DFT results

Calculations on one Ru atom adsorbed on 2% biaxially tensile-strained free-standing pristine monolayer 1H-MoS2 with r²SCAN+rVV10 (remark: not checked against measurements; assumes that the spin changes freely) yield a barrier to pass through the sheet from where it lands of 2.25 eV.
Calculations on one Bi atom on free-standing monolayer 1H-MoS2 with three empty S columns about one ring with HSE06+rVV10 on r²SCAN+rVV10 geometries (remark: not checked against measurements; leaving the opening costs more) yield a barrier to pass through the sheet from where it lands of 1.35 eV.
With rev-vdW-DF2 on r²SCAN+rVV10 geometries, we obtain for unsupported single-layer h-BN containing one B monovacancy (V_B) with a single F atom on it (remark: r2SCAN+rVV10 missed the one such barrier measured; only between two bound sites, not for getting free; leaving the opening costs more; partly strain, at r2SCAN+rVV10's lattice constant) a barrier to pass through the sheet from where it lands of 0.96 eV.
With RPBE on r²SCAN+rVV10 geometries, we obtain for one Ca atom on free-standing pristine monolayer InSe (remark: not checked against measurements; may not be converged; a trap on the path costs more to leave) a barrier to pass through the sheet from where it lands of 1.03 eV.
Calculations on single Zn adatom on a defect-free, free-standing h-BN monolayer with r²SCAN+rVV10 (remark: not checked against measurements) yield a barrier to pass through the sheet from where it lands of 7.59 eV.
Calculations on one Ir atom on free-standing monolayer 1H-MoSe2 with two Se vacancies, one in each face and as close as they can be with RPBE on r²SCAN+rVV10 geometries (remark: not checked against measurements; leaving the opening costs more) yield a barrier to pass through the sheet from where it lands of 0.74 eV.
Calculations on single Al atom on free-standing monolayer 1H-WS2 with one S of the top layer substituted by O with rev-vdW-DF2 on r²SCAN+rVV10 geometries (remark: not checked against measurements) yield a barrier to pass through the sheet from where it lands (from above) of 4.96 eV and a barrier to pass through the sheet from where it lands (from below) of 4.34 eV.
Calculations on one Pd atom on a free-standing pristine HfS2 monolayer with the octahedral 1T structure with RPBE on r²SCAN+rVV10 geometries (remark: not checked against measurements; may not be converged) yield a barrier to pass through the sheet from where it lands of 2.74 eV.
Calculations on Ni single atom + 2 V_S (adjacent, both top layer) in free-standing 1H-MoS2 monolayer with RPBE on r²SCAN+rVV10 geometries (remark: not checked against measurements; the top is a crossing of two electronic states; assumes that the spin changes freely) yield a barrier to pass through the sheet from where it lands (from above) of 3.13 eV and a barrier to pass through the sheet from where it lands (from below) of 2.31 eV.
With r²SCAN+rVV10, we obtain for one Fe atom on free-standing monolayer 1H-MoS2 with a vacancy of one Mo and all its six S neighbours (remark: not checked against measurements; the empty opening is metastable; the atom falls into the opening, which then holds it; leaving the opening costs more) a barrier to pass through the sheet from where it lands of 0.00 eV.
Calculations on Hf adatom on a free-standing 1T-ZrS2 monolayer with a nearest-neighbour S divacancy across the layer, one vacancy in the top and one in the bottom face with RPBE on r²SCAN+rVV10 geometries (remark: not checked against measurements; the empty opening is metastable; assumes that the spin changes freely) yield a barrier to pass through the sheet from where it lands of 1.71 eV.
Calculations on single Bi atom on free-standing monolayer 1H-TaS2 with one S of the top layer substituted by O with RPBE on rev-vdW-DF2 geometries (remark: not checked against measurements) yield a barrier to pass through the sheet from where it lands (from above) of 4.71 eV and a barrier to pass through the sheet from where it lands (from below) of 4.88 eV.